DFT results

With DFT (r2SCAN), we obtain for Na9Sn4 (#194) a density of 3.12 g/cm³, an energy above competing phases of -1 meV/atom, a cohesive energy of 2.00 eV/atom and a states at Fermi level of 0.30 per eV per atom.
With r²SCAN+D4, we obtain for Sc3SbO6 (#147) a density of 4.22 g/cm³ and an energy above competing phases of 54 meV/atom.
Calculations on CaMgPt2 (#123) with DFT (r2SCAN) yield a density of 10.45 g/cm³, an energy above competing phases of 144 meV/atom, a cohesive energy of 4.60 eV/atom and a states at Fermi level of 0.23 per eV per atom.
Calculations on Ti4C3N (I4/mmm) with DFT (r2SCAN) yield a density of 5.04 g/cm³, an energy above competing phases of -3 meV/atom, a cohesive energy of 7.05 eV/atom and a states at Fermi level of 0.22 per eV per atom.
Calculations on LiNbO2 (#194) with r²SCAN+rVV10 yield a density of 5.80 g/cm³, an energy above competing phases of -124 meV/atom and a cohesive energy of 6.18 eV/atom.
With r²SCAN+rVV10, we obtain for TlPbSnTe3 (#156) a density of 7.67 g/cm³, an energy above competing phases of 31 meV/atom, a cohesive energy of 3.08 eV/atom and a states at Fermi level of 0.61 per eV per atom.
With DFT (r2SCAN), we obtain for Li2InSbS4 (#13) a density of 4.00 g/cm³, an energy above competing phases of 72 meV/atom and a cohesive energy of 3.38 eV/atom.
With r²SCAN+D4, we obtain for tetradymite-type Sb2Te2Se a density of 6.13 g/cm³ and an energy above competing phases of -10 meV/atom.
With r²SCAN+rVV10, we obtain for Sr3Pt2Bi2I (#194) a density of 7.98 g/cm³, an energy above competing phases of 32 meV/atom, a cohesive energy of 4.18 eV/atom and a states at Fermi level of 0.39 per eV per atom.
Calculations on Na2MgH4 (#227) with DFT (r2SCAN) yield a density of 1.33 g/cm³ and an energy above competing phases of 52 meV/atom.
Calculations on ordered Cd0.5Zn0.5Se (#156) with r²SCAN+rVV10 yield a density of 5.50 g/cm³ and a cohesive energy of 2.85 eV/atom.
With DFT (r2SCAN), we obtain for Rh2CdIn (#123) a density of 11.04 g/cm³, an energy above competing phases of 11 meV/atom, a cohesive energy of 3.96 eV/atom and a states at Fermi level of 0.37 per eV per atom.